Calculated properties

| Compound | Symmetry | Case | Functional | Remark | Result |
|---|---|---|---|---|---|
| BaCa2Mg9 | C2/m | Sn substituting for Mg (site 2 of 3), 1 in 27 | DFT-r2SCAN | - | density of states within about 0.4 eV of the Fermi energy 0.565 states/eV per atom |
| Ta5Ti3C8 | R3m | P substituting for C (site 2 of 8), 12.5% P | mBEEF | - | density of states within about 0.4 eV of the Fermi energy 0.349 states/eV per atom |
| Mg2Ga9Al | P4/mmm, tetragonal | - | DFT-PBEsol | - | density of states within about 0.4 eV of the Fermi energy 0.375 states/eV per atom |
| W3Ga | Pm-3n, cubic | point defect Pb(Ga), 1 out of 8 | DFT-r2SCAN | - | density of states within about 0.4 eV of the Fermi energy 0.395 states/eV per atom |
| Ti2WC2 | R3m, rhombohedral | point defect Nb(Ti) (3-fold site), 1 out of 14 | r2SCAN+SOC | - | density of states within about 0.4 eV of the Fermi energy 0.271 states/eV per atom |
| TaSn3S4Se4 | P2/m, monoclinic | - | MS-B86bl | - | density of states within about 0.4 eV of the Fermi energy 0.163 states/eV per atom |
| NbCuSn | Pnma, orthorhombic | - | BEEF-vdW | - | density of states within about 0.4 eV of the Fermi energy 0.340 states/eV per atom |
| BaLa2Pt | R-3m, rhombohedral | point defect H(i) (q = 0), calculated in a cell of 28 atoms | DFT-HSE06 | - | density of states within about 0.4 eV of the Fermi energy 1.125 states/eV per atom |
| La5Si3O | P6_3/mcm, hexagonal | point defect Cl(O), 1 out of 4 | DFT-PBEsol | - | density of states within about 0.4 eV of the Fermi energy 0.742 states/eV per atom |
| NiHg4 | Im-3m, cubic | point defect Hg(Ni) (q = 0), calculated in a cell of 25 atoms | HISS | - | density of states within about 0.4 eV of the Fermi energy 0.199 states/eV per atom |
| B8 aluminum phosphide | - | (11-20) slab, slab thickness = 10.7 Å | DFT-r2SCAN | - | density of states within about 0.4 eV of the Fermi energy 0.173 states/eV per atom |
| HfTaN | P4/nmm | - | r2SCAN-L | - | density of states within about 0.4 eV of the Fermi energy 0.439 states/eV per atom |
| CoIrGe2 | P2_1, monoclinic | - | SG4 | - | density of states within about 0.4 eV of the Fermi energy 0.531 states/eV per atom |
| V8Zn | I4/mmm, tetragonal | - | SOGGA11 | - | density of states within about 0.4 eV of the Fermi energy 1.278 states/eV per atom |
| NbMoCr4 | F-43m, cubic | - | AM05 | - | density of states within about 0.4 eV of the Fermi energy 1.298 states/eV per atom |
| Fe2GaAl | P4/mmm, tetragonal | - | DFT-HSE06 | - | density of states within about 0.4 eV of the Fermi energy 0.259 states/eV per atom; spin polarization ratio near the Fermi energy -22.83 %; largest local spin magnetic moment μ_spin 2.486 μ_B |
| TiV5Sb2 | P-4m2 | neutral V vacancy (site 1 of 2), 32-atom cell | rMS-RPBEl | - | density of states within about 0.4 eV of the Fermi energy 0.986 states/eV per atom |
| Sc2Co3Si | P6_3/mmc, hexagonal | - | rev-vdW-DF2 | - | density of states within about 0.4 eV of the Fermi energy 0.973 states/eV per atom |
| MgPtPdGe | F-43m, cubic | point defect V(Pt) (q = 0), calculated in a cell of 32 atoms | LAK | - | density of states within about 0.4 eV of the Fermi energy 0.406 states/eV per atom |
| TaNb2W5 | I4/mmm, tetragonal | point defect Sc(Ta), 1 out of 4 | r2SCAN+SOC | - | density of states within about 0.4 eV of the Fermi energy 0.602 states/eV per atom |
| CrB-type niobium monoboride | - | point defect Zn(Nb), 1 out of 14 | optB88-vdW | - | density of states within about 0.4 eV of the Fermi energy 0.284 states/eV per atom |
| vanadium monoselenide | Pnma, orthorhombic | - | MS-B86bl | - | density of states within about 0.4 eV of the Fermi energy 0.753 states/eV per atom |
| Pt3SeS3Te2 | P3m1, trigonal | point defect V(Te) (q = 0) (site 2 of 2), calculated in a cell of 36 atoms | SG4 | - | density of states within about 0.4 eV of the Fermi energy 0.331 states/eV per atom |
| NbCo2Pt | P4/mmm, tetragonal | - | DFT-PBEsol | - | density of states within about 0.4 eV of the Fermi energy 0.653 states/eV per atom; spin polarization ratio near the Fermi energy -24.23 %; largest local spin magnetic moment μ_spin 0.472 μ_B |
| BaSrPdAg | C2, monoclinic | - | r2SCAN+D3(BJ) | - | density of states within about 0.4 eV of the Fermi energy 0.492 states/eV per atom |
| Ag2Cu3Al2 | P3m1 | Pd substituting for Ag (next to 9 Ag and 3 Al), 6.25% Pd | DFT-r2SCAN | doubtful: differences from other cells or methods may come from unequal k-meshes, smearings or other settings | density of states within about 0.4 eV of the Fermi energy 0.244 states/eV per atom |
| WAlO4 | Cmmm | Re substituting for W, 1 in 4 | DFT-r2SCAN | doubtful: the cells may differ in a second way, such as a distortion that only some of them made, so their differences needn't come from the stated change | density of states within about 0.4 eV of the Fermi energy 0.039 states/eV per atom; spin polarization ratio near the Fermi energy 38.14 %; largest local spin magnetic moment μ_spin 0.474 μ_B |
| Ni2AgAl3 | P3m1, trigonal | point defect V(Ni) (q = 0) (6-fold site), calculated in a cell of 24 atoms | DFT (LDA) | - | density of states within about 0.4 eV of the Fermi energy 0.506 states/eV per atom |
| MgHfCuZn | F-43m, cubic | - | DFT (LDA) | - | density of states within about 0.4 eV of the Fermi energy 0.367 states/eV per atom |
| Mg3Au12In | P4/mmm | neutral Au-on-Mg antisite (site 1 of 2), 32-atom cell | BLYP | - | density of states within about 0.4 eV of the Fermi energy 0.296 states/eV per atom |
| La3Cu | Pnma, orthorhombic | point defect K(La) (15-fold site), 1 out of 24 | WC | - | density of states within about 0.4 eV of the Fermi energy 1.340 states/eV per atom |
| MgLa2Sn9 | P4/mmm, tetragonal | point defect V(Sn) (q = 0) (site 2 of 4), calculated in a cell of 24 atoms | BEEF-vdW | - | density of states within about 0.4 eV of the Fermi energy 0.577 states/eV per atom |